Computed values

When Hf substituting for Zr (site 1 of 2) in Zr4TiC5 [C2/m] (1 in 12) is calculated with r²SCAN+SOC, the density of states within about 0.4 eV of the Fermi level is 0.142 states/eV per atom.
We ran optB86b-vdW on a Pd substitutional on Pt in cubic Rh₇Pt [Fm3̄m, #225] (1 in 4) (remark: doubtful: it includes the strain energy of another functional's geometry) and found that its substitution energy is 0.39 eV.
We ran r²SCAN+D3(BJ) on PbZnSeTe [P3m1] and found that its theoretical smallest direct gap is 0.571 eV.
We ran r²SCAN+SOC on orthorhombic Pd₆Au₅In [Immm, #71] and found that its density of states within about 0.4 eV of the Fermi level is 0.438 states/eV per atom.
When orthorhombic ordered BaSe₀.₈Te₀.₂ [Immm, #71] is calculated with PBEsol, the hole mass (harmonic mean over directions) is 0.476 m_e, the shear modulus (Hill average) is 21.56 GPa, the Young's modulus (Hill average) is 54.41 GPa, the Poisson's ratio (Hill average) is 0.262 and the longitudinal speed of sound in a polycrystal is 3.603 km/s.
We ran HSE06 on a neutral Ca vacancy in monazite-type calcium selenate (24-atom cell) (remark: doubtful: a hybrid seldom loses a moment, so this one has probably kept a false state from its start) and found that its theoretical widest gap near the Fermi level is 3.183 eV, its theoretical gap between filled and empty levels is 0.183 eV, its net spin moment of the cell is 0.000 μB and its largest spin moment on one atom is 0.572 μB.
When cubic Co₈N [Fm3̄m, #225] is calculated with PBEsol+DMFT, the largest lasting moment of a d shell in the paramagnet is 1.179 μB, the largest instantaneous moment of a d shell is 1.741 μB and the mass enhancement of the quasiparticles is 2.372.
We ran r²SCAN+rVV10 on the (010) surface of CrRh5 [Cmmm] (11.2 Å film) and found that its net moment is 0.21 μB/atom.
We ran revTPSS on tetragonal La₄SnPbGe₄ [P4/m, #83] and found that its density of states within about 0.4 eV of the Fermi level is 0.456 states/eV per atom.
We ran r²SCAN on a Cr substitutional on Ni in cubic NiTl₂OsO₆ [Fm3̄m, #225] (1 in 4) (remark: not the ground state) and found that its lattice constant a is 7.902 Å, its mean distance from the doped site to its 6 nearest neighbours is 2.031 Å and its change in volume per atom is -0.865 %.
We ran PBEsol on monoclinic BaHfWN₄ [P2₁/m, #11] and found that its volume is 16.5 Å³/atom.
We ran LDA on a Pb substitutional on Nb in 1T-niobium ditelluride (25% Pb) and found that its density of states within about 0.4 eV of the Fermi level is 0.542 states/eV per atom.